Q: What does r2SCAN give for the Mn_Si defect in 3C-SiC (space group #216) (net spin 2 μB at charge +1 and 3 μB at charge 0)?
A: The offset ΔQ of the potential energy curve minima for charge states +1 and 0 is 0.78 amu^½ Å and the ΔR_max between charge states +1 and 0 is 0.07 angstrom.

Task: estimate the HISS result for Au on Si's site next to interstitial Mn in diamond cubic Si (space group Fd-3m) (net spin 3 μB at charge +1 and 4 μB at charge 0) (remark: may be a broken-symmetry spin state).
Answer: offset ΔQ of the potential energy curve minima for charge states +1 and 0 1.53 amu^½ Å and ΔR_max between charge states +1 and 0 0.08 angstrom

Q: What does HISS give for Ga_In-V_In in bixbyite In2O3 (space group #206) (on the In site with 6 O neighbours at a mean 2.18 Å and the In site with 6 O neighbours at a mean 2.19 Å, net spin 1 μB at charge -2 and 0 μB at charge -3, in a metastable form at charge -2) (remark: one charge is never the lowest (negative U))?
A: The offset ΔQ of the potential energy curve minima for charge states -2 and -3 is 3.12 amu^½ Å and the ΔR_max between charge states -2 and -3 is 0.18 angstrom.

Task: estimate the DD-r2SCAN result for the P_Al defect in wurtzite AlN (space group #186) (net spin 1 μB at charge -1 and 0 μB at charge -2) (remark: one charge is never the lowest (negative U)).
Answer: offset ΔQ of the potential energy curve minima for charge states -1 and -2 1.51 amu^½ Å and ΔR_max between charge states -1 and -2 0.21 angstrom

Q: What does HSE06 give for interstitial hydrogen near the interface between nitrided SiO2 and 4H-SiC(11-20) (2.3 Å into the amorphous SiO2 from interface 1, bonded to 1 N at charge +1, bonded to 1 Si at charge -1) (remark: one site in one model; one charge is only metastable; its depth differs with its charge; this method missed its lab check; includes rebonding)?
A: The total mass-weighted displacement, +1/0 is 3.1 amu^½ Å.

Task: estimate the DD-r2SCAN result for Mg on Ga's site next to Zn on Ga's site in wurtzite GaN (space group P63mc) (net spin 1 μB at charge -1 and 0 μB at charge -2) (remark: the pair isn't bound at some charges).
Answer: offset ΔQ of the potential energy curve minima for charge states -1 and -2 1.61 amu^½ Å and ΔR_max between charge states -1 and -2 0.11 angstrom

Task: estimate the HSE06 result for O-vacancy defect near the interface of an amorphous ZrO2 film on amorphous SiO2 (0.6 Å into the amorphous ZrO2 from interface 2, at a site bonded to 1 Si + 2 Zr) (remark: one site in one model; the glass itself may hold the carrier; the defect moves or rebonds away from this site; includes a wider rearrangement of the stack; a lower structure may be missing; this method missed its lab check; includes rebonding).
Answer: total mass-weighted displacement, +2/0 31.2 amu^½ Å

Task: estimate the HISS result for the Sb_Ga defect in zincblende GaAs (net spin 1 μB at charge +1 and 0 μB at charge 0).
Answer: offset ΔQ of the potential energy curve minima for charge states +1 and 0 3.51 amu^½ Å and ΔR_max between charge states +1 and 0 0.16 angstrom

Q: What does HISS give for the C_i defect in monoclinic ZrO2 (space group #14) (net spin 1 μB at charge -3 and 0 μB at charge -4, in a metastable form at charge -3) (remark: one charge is never the lowest (negative U); the same atoms are lower as another defect)?
A: The offset ΔQ of the potential energy curve minima for charge states -3 and -4 is 6.18 amu^½ Å and the ΔR_max between charge states -3 and -4 is 0.47 angstrom.

Q: What does DD-r2SCAN give for Sc_Hf-H_i in HfZrO4 (space group #7) (net spin 1 μB at charge -1 and 0 μB at charge -2) (remark: one charge is never the lowest (negative U))?
A: The offset ΔQ of the potential energy curve minima for charge states -1 and -2 is 5.56 amu^½ Å and the ΔR_max between charge states -1 and -2 is 0.68 angstrom.

Q: What does DD-r2SCAN give for Ge_Al-V_O in corundum (Al2O3) (net spin 1 μB at charge +2 and 0 μB at charge +1) (remark: one charge is never the lowest (negative U))?
A: The offset ΔQ of the potential energy curve minima for charge states +2 and +1 is 3.93 amu^½ Å and the ΔR_max between charge states +2 and +1 is 0.43 angstrom.

Q: What does r2SCAN give for the V_Ti defect in anatase TiO2 (net spin 0 μB at charge -2 and 1 μB at charge -3, in a metastable form at charge -2) (remark: one charge is never the lowest (negative U))?
A: The offset ΔQ of the potential energy curve minima for charge states -2 and -3 is 5.11 amu^½ Å and the ΔR_max between charge states -2 and -3 is 0.99 angstrom.

Task: estimate the HSE06 result for the Ni_La defect in A-type La2O3 (net spin 5 μB at charge +2 and 4 μB at charge +1) (remark: the same atoms are lower as another defect; the spin is unsure).
Answer: offset ΔQ of the potential energy curve minima for charge states +2 and +1 5.98 amu^½ Å and ΔR_max between charge states +2 and +1 0.74 angstrom

Q: What does HISS give for Ge_Si-H_i in low quartz (SiO2) (net spin 1 μB at charge 0 and 0 μB at charge -1) (remark: it has rearranged away from the named sites; one charge is never the lowest (negative U))?
A: The offset ΔQ of the potential energy curve minima for charge states 0 and -1 is 5.40 amu^½ Å and the ΔR_max between charge states 0 and -1 is 0.46 angstrom.

Task: estimate the r2SCAN result for N on O's site in rhombohedral LaAlO3 (space group R-3c) (net spin 2 μB at charge +1 and 1 μB at charge 0) (remark: one charge is never the lowest (negative U); the spin is unsure).
Answer: offset ΔQ of the potential energy curve minima for charge states +1 and 0 2.33 amu^½ Å and ΔR_max between charge states +1 and 0 0.11 angstrom

Q: What does HSE06 give for Al on Ga's site next to interstitial O in InGaZnO4 (space group P2/m) (with its cations ordered, net spin 1 μB at charge +1 and 0 μB at charge 0)?
A: The offset ΔQ of the potential energy curve minima for charge states +1 and 0 is 3.03 amu^½ Å and the ΔR_max between charge states +1 and 0 is 0.14 angstrom.

Q: What does HSE06 give for S on C's site in C (space group Fd-3m) (net spin 0 μB at charge +2 and 1 μB at charge +1)?
A: The offset ΔQ of the potential energy curve minima for charge states +2 and +1 is 0.95 amu^½ Å and the ΔR_max between charge states +2 and +1 is 0.15 angstrom.

Q: What does HSE06 give for a Ga vacancy near the interface of SiO2 on GaN(1-100) (6.2 Å into the GaN from interface 2, at a site bonded to 4 N) (remark: one site in one model; the defect moves or rebonds away from this site; this method missed its lab check; includes rebonding)?
A: The total mass-weighted displacement, +2/0 is 11.9 amu^½ Å.

Task: estimate the HSE06 result for interstitial O near the interface of amorphous HfO2 on amorphous Al2O3 (4.9 Å into the amorphous Al2O3 from interface 1, bonded to 2 Al + 1 O at charge 0, bonded to 3 Al at charge -2) (remark: one site in one model; the defect moves or rebonds away from this site; not converged with the cell's size; its depth differs with its charge; this method missed its lab check; includes rebonding).
Answer: total mass-weighted displacement, 0/-2 17.6 amu^½ Å

Task: estimate the HISS result for the Cu_Ga defect in CuAu-I ordered InGaAs2 (space group #115) (net spin 1 μB at charge -1 and 0 μB at charge -2).
Answer: offset ΔQ of the potential energy curve minima for charge states -1 and -2 2.21 amu^½ Å and ΔR_max between charge states -1 and -2 0.07 angstrom

Q: What does r2SCAN give for the Cd_Ti defect in tetragonal SrTiO3 (net spin 1 μB at charge -1 and 0 μB at charge -2) (remark: one charge is never the lowest (negative U); one charge would lose its carrier to a band; depends on the cell's size; may include a distortion of the host itself)?
A: The offset ΔQ of the potential energy curve minima for charge states -1 and -2 is 1.38 amu^½ Å and the ΔR_max between charge states -1 and -2 is 0.07 angstrom.

Q: What does HSE06 give for interstitial O near the interface of Al2O3 on Ga-terminated GaAs(001) (6.2 Å into the amorphous Al2O3 from interface 1, the upper cation-terminated (001) face of GaAs against Al2O3, bonded to 1 Al + 1 O at charge 0, bonded to 3 Al at charge -2) (remark: one site in one model; one charge is only metastable; the defect moves or rebonds away from this site; not converged with the cell's size; its depth differs with its charge; this method missed its lab check; includes rebonding)?
A: The total mass-weighted displacement, 0/-2 is 18.8 amu^½ Å.

Task: estimate the HSE06+D3(BJ) result for an O vacancy near the interface of amorphous Al2O3 on monolayer WSe2 (5.8 Å into the amorphous Al2O3 from interface 1, at a site bonded to 4 Al) (remark: one site in one model; a metastable level; this method missed its lab check; includes rebonding).
Answer: total mass-weighted displacement, +1/0 7.3 amu^½ Å

Task: estimate the HSE06 result for missing N atom near the interface of a HfO2 film on GaN(0001) (3.5 Å into the GaN from interface 2, the N face, (000-1), of GaN against HfO2, at a site bonded to 4 Ga) (remark: one site in one model; this method missed its lab check; includes rebonding).
Answer: total mass-weighted displacement, +3/+1 7.7 amu^½ Å

Task: estimate the HSE06 result for N-vacancy defect near the interface between Si3N4 and Si(111) (4.5 Å into the amorphous Si3N4 from interface 1, at a site bonded to 3 Si) (remark: one site in one model; one charge is only metastable; this method missed its lab check; includes rebonding).
Answer: total mass-weighted displacement, 0/-1 9.5 amu^½ Å

Q: What does HSE06 give for interstitial H near the interface of Al2O3 on Al0.25Ga0.75N(0001) (0.9 Å into the Al0.25Ga0.75N from interface 2, the N face, (000-1), of Al0.25Ga0.75N against Al2O3, bonded to 1 N at charge +1, bonded to 2 Al at charge -1) (remark: one site in one model; its depth differs with its charge; this method missed its lab check; includes rebonding)?
A: The total mass-weighted displacement, +1/-1 is 6.8 amu^½ Å.

Q: What does HISS give for the Pd_Sn defect in rutile SnO2 (net spin 1 μB at charge +1 and 0 μB at charge 0)?
A: The offset ΔQ of the potential energy curve minima for charge states +1 and 0 is 2.89 amu^½ Å and the ΔR_max between charge states +1 and 0 is 0.15 angstrom.

Task: estimate the DD-r2SCAN result for Ni on Y's site in cubic Y2O3 (space group Ia-3) (on the Y site with 6 O neighbours at a mean 2.28 Å, net spin 2 μB at charge -1 and 1 μB at charge -2, in a metastable form at charge -2).
Answer: offset ΔQ of the potential energy curve minima for charge states -1 and -2 8.30 amu^½ Å and ΔR_max between charge states -1 and -2 0.97 angstrom

Task: estimate the HSE06 result for interstitial H next to interstitial H in beta-Si3N4 (space group P63/m) (net spin 0 μB at charge +2 and 1 μB at charge +1) (remark: one charge is never the lowest (negative U); the pair isn't bound at some charges).
Answer: offset ΔQ of the potential energy curve minima for charge states +2 and +1 1.95 amu^½ Å and ΔR_max between charge states +2 and +1 1.41 angstrom

Task: estimate the HSE06 result for interstitial H near the pseudomorphic Al0.25Ga0.75As/GaAs(001) interface (5.7 Å into the GaAs from interface 1, bonded to 1 As + 1 Ga at charge +1, bonded to 1 Ga at charge -1) (remark: one site in one model; its depth differs with its charge; this method missed its lab check; includes rebonding).
Answer: total mass-weighted displacement, +1/-1 10.7 amu^½ Å

Task: estimate the HISS result for a vacancy of Cd in zinc-blende CdTe (space group F-43m) (net spin 1 μB at charge -1 and 0 μB at charge -2) (remark: one charge is never the lowest (negative U)).
Answer: offset ΔQ of the potential energy curve minima for charge states -1 and -2 7.59 amu^½ Å and ΔR_max between charge states -1 and -2 0.44 angstrom

Q: What does r2SCAN give for W_Hf-V_O in monoclinic HfO2 (space group #14) (on the O site with 3 Hf neighbours at a mean 2.08 Å, net spin 2 μB at charge 0 and 3 μB at charge -1, in a metastable form at charge 0)?
A: The offset ΔQ of the potential energy curve minima for charge states 0 and -1 is 2.14 amu^½ Å and the ΔR_max between charge states 0 and -1 is 0.15 angstrom.